Simulation summary

According to r2SCAN+rVV10, rock-salt LaSb [Fm-3m] has a density of states within about 0.2 eV of the Fermi energy of 0.084 states/eV per atom.
At the GGA-PBEsol level, CrFe2Co [I4/mmm] (remark: doubtful) shows a density of states within about 0.2 eV of the Fermi energy of 1.294 states/eV per atom, an avg. Fermi velocity v_F of 2.347 10⁵ m/s, a spin polarization ratio near the Fermi energy of 5.56 %, a largest local spin magnetic moment μ_spin of 1.287 μB, a ħω_p (directional average) of 5.123 eV and an in-plane Drude plasma frequency of 5.120 eV.
According to LAK, Ag3In [Cmmm] has a density of states within about 0.2 eV of the Fermi energy of 0.259 states/eV per atom.
According to LDA+U, Cu2ZnSnO4 [P4mm] (pressure: 4 GPa) has a density of states within about 0.2 eV of the Fermi energy of 0.329 states/eV per atom.
According to DFT-LDA, Ni4AgCuSn2 [R-3m] (+0.8% uniaxial strain along [1-100]) has a density of states within about 0.2 eV of the Fermi energy of 0.564 states/eV per atom.
According to GGA-PBEsol, Ti5C3Si2 [C2/m] (pressure: 3 GPa) has a density of states within about 0.2 eV of the Fermi energy of 0.285 states/eV per atom.
According to r2SCAN meta-GGA, InAlO3 [Pm-3m] (using the LaAlO3 cell parameters) has a density of states within about 0.2 eV of the Fermi energy of 0.222 states/eV per atom.
According to DFT-LDA, CdAg [Pm-3m] has a density of states within about 0.2 eV of the Fermi energy of 0.238 states/eV per atom and an avg. Fermi velocity v_F of 15.76 10⁵ m/s.
According to GGA-PBEsol, ErNbO2 [R-3m] has a density of states within about 0.2 eV of the Fermi energy of 1.727 states/eV per atom, an avg. Fermi velocity v_F of 1.299 10⁵ m/s, a spin polarization ratio near the Fermi energy of -75.41 % and a largest local spin magnetic moment μ_spin of 2.348 μB.
According to GGA-PBEsol, IrAl2 [P4/mmm] has a density of states within about 0.2 eV of the Fermi energy of 0.318 states/eV per atom, an avg. Fermi velocity v_F of 8.544 10⁵ m/s, a polycrystalline shear modulus in the Voigt-Reuss-Hill approximation of 75.90 GPa, a Hill-averaged Young's modulus of 195.8 GPa, an elastic stiffness coefficient c11 of 299.3 GPa and an elastic stiffness coefficient c12 of 42.00 GPa.
At the DFT-LDA level, Zr4CdAlC2 [P-6m2] (+1.5% biaxial strain in the (0001) plane) shows a density of states within about 0.2 eV of the Fermi energy of 0.617 states/eV per atom.
According to GGA-PBE, Ag5InSn2 [Pmm2] (pressure: 1 GPa) has a density of states within about 0.2 eV of the Fermi energy of 0.286 states/eV per atom.